First-principles data

monoclinic YGaAl2N4 (C2/m, #12) (under uniaxial strain of +0.5% in the [100] direction) was studied in DFT (LDA), where its hole effective mass (harmonic mean over directions) equals 0.471 m0, its ΔE vs. the undeformed cell equals 0.330 meV/atom and its uniaxial stress (tension positive) equals 2.140 GPa.